DFT results

Ni (space group Fm-3m), Mg on Ni's site next to a vacancy of Ni, in the lowest form on its migration path | PBEsol (remark: the same calculation in RPBE missed its lab check) | relaxation volume ΔV_rel: 0.9 Å^3
wurtzite aluminum nitride, S_{N}-Ge_{Al}, most stable geometry for each charge state | DD-r2SCAN (remark: not checked against measurements) | V_rel (q = 0): 17.3 Å^3 | strain derivative of the formation energy in charge state 0 under tensile biaxial strain in the (001) plane: -283 meV/% | lowest slope of formation energy vs. tensile strain among defect orientations, uniaxial stress along [100], charge 0: -101 meV/% | maximum ∂E_form/∂ε over orientations, uniaxial tension along [100] with lateral relaxation, charge state 0: -100 meV/%
c-silicon, N_{Si}-Bi_{Si}, most stable geometry for each charge state | r2SCAN | V_rel (q = 0): -8.2 Å^3 | strain derivative of the formation energy in charge state 0 under tensile biaxial strain in the (001) plane: 63 meV/% | lowest slope of formation energy vs. tensile strain among defect orientations, uniaxial stress along [110], charge 0: -44 meV/% | maximum ∂E_form/∂ε over orientations, uniaxial tension along [110] with lateral relaxation, charge state 0: 103 meV/%
α-quartz silica, Ga_{Si}-B_{Si}, most stable geometry for each charge state | r2SCAN (remark: the pair may not be bound; not checked against measurements) | ΔV_rel (q = -2, E_F = E_V): -5.0 Å^3 | V_rel (q = -2, E_F = CBM): -34.8 Å^3 | slope of defect formation energy vs. (001) biaxial tensile strain, charge state -2, Fermi level at VBM: 0 meV/% | strain derivative of the defect formation energy for uniaxial stress along [100] (tensile strain positive), charge state -2, E_F at the VBM, minimum over defect orientations: -22 meV/% | maximum strain derivative of the defect formation energy over orientations, uniaxial tension along [100], charge state -2, Fermi level at the VBM: 24 meV/%
diamond (carbon), Cᵢ-Si_{C}, most stable geometry for each charge state | r2SCAN | ΔV_rel (q = -2, E_F = E_V): 19.6 Å^3 | V_rel (q = -2, E_F = CBM): 18.0 Å^3 | biaxial strain coefficient of the defect formation energy ((001) plane, tensile positive), lowest value over all orientations, charge state -2, Fermi energy at the valence-band edge: -1236 meV/% | biaxial strain coefficient of the defect formation energy ((001) plane, tensile positive), highest value over all orientations, charge state -2, Fermi energy at the valence-band edge: -484 meV/% | strain derivative of the defect formation energy for uniaxial stress along [110] (tensile strain positive), charge state -2, E_F at the VBM, minimum over defect orientations: -687 meV/% | maximum strain derivative of the defect formation energy over orientations, uniaxial tension along [110], charge state -2, Fermi level at the VBM: -191 meV/%
monoclinic Mo₃Al₈ (space group No. 12), added Mo atom, on the Al sublattice, displacing the host Al, monoclinic cell with β = 101° | r2SCAN | point-defect relaxation volume from a 220-site supercell calculation: 25.8 Å^3 | minimum interatomic distance between the defect atom and Mo: 2.59 angstrom
rhombohedral lanthanum aluminate (space group No. 167), Siᵢ defect, at the energy minimum of the migration path | HSE06 (remark: rough, as the host's stress is far from linear; depends on the cell's size; a rival form or path lies close; not checked against measurements) | ΔV_rel (q = +4, E_F = E_V): 27.9 Å^3 | V_rel (q = +4, E_F = CBM): 22.1 Å^3
zinc-blende GaAs (space group F-43m), Re on Ga's site, in its lowest form at each charge | r2SCAN | V_rel (q = 0): -0.6 Å^3 | strain derivative of the formation energy in charge state 0 under tensile biaxial strain in the (001) plane: 3 meV/% | strain derivative of the defect formation energy under uniaxial tension along [110], charge state 0: 2 meV/%
cubic calcium fluoride (space group No. 225), Na_{Ca}-La_{Ca}, most stable geometry for each charge state | DD-r2SCAN (remark: not checked against measurements) | V_rel (q = 0): 10.8 Å^3 | lower bound over defect orientations of the formation energy change per unit tensile biaxial strain in the (001) plane, defect charge 0: -95 meV/% | largest (most positive or least negative) strain derivative of the formation energy among defect orientations, (001) biaxial tension, q = 0: -84 meV/% | lowest slope of formation energy vs. tensile strain among defect orientations, uniaxial stress along [110], charge 0: -26 meV/% | maximum ∂E_form/∂ε over orientations, uniaxial tension along [110] with lateral relaxation, charge state 0: -20 meV/%
hexagonal silicon carbide (space group No. 186), substitutional S on the C site at the (4,4) quadruple Shockley stacking fault on the (0001) plane, 4H polytype, Zhdanov notation read towards the Si face, charge state 0 | r2SCAN (VASP) (remark: the charge may not stay on the guest) | relaxation volume far from the fault: 11.2 Å^3
corundum (alumina), Zr_{Al}-Zn_{Al}, most stable geometry for each charge state | HSEsol (remark: not checked against measurements) | ΔV_rel (q = -1, E_F = E_V): 17.2 Å^3 | V_rel (q = -1, E_F = CBM): 9.2 Å^3
monoclinic hafnium oxide (space group No. 14), Hᵢ-Sc_{Hf}, most stable geometry for each charge state | HSE06 (remark: not checked against measurements) | ΔV_rel (q = +1, E_F = E_V): 1.2 Å^3 | V_rel (q = +1, E_F = CBM): 1.3 Å^3
trigonal Al₃Ni₂ (space group No. 164), F at a vacancy of Ni near Ni on Al's site, replacing one 1a Al atom | r2SCAN | point-defect relaxation volume from a 180-site supercell calculation: 1.4 Å^3 | minimum interatomic distance between the defect atom and Al: 1.77 angstrom | Bader charge of the F defect atom: -1.04 e
cubic Y2O3 (space group Ia-3), Zr on Y's site next to interstitial O, in its lowest form at each charge | DD-r2SCAN (remark: not checked against measurements) | ΔV_rel (q = -2, E_F = E_V): 4.3 Å^3 | V_rel (q = -2, E_F = CBM): -5.0 Å^3
cubic zirconium nitride (space group No. 225), P bound to the N vacancy, phosphorus with 6 Zr in its first coordination shell | r2SCAN (remark: rough, from a coarse k-mesh) | relaxation volume ΔV_rel: 12.4 Å^3
wurtzite beryllium oxide, Hfᵢ defect, at the energy minimum of the migration path | r2SCAN (remark: a rival form or path lies close; not checked against measurements) | ΔV_rel (q = +2, E_F = E_V): 24.9 Å^3 | V_rel (q = +2, E_F = CBM): 40.7 Å^3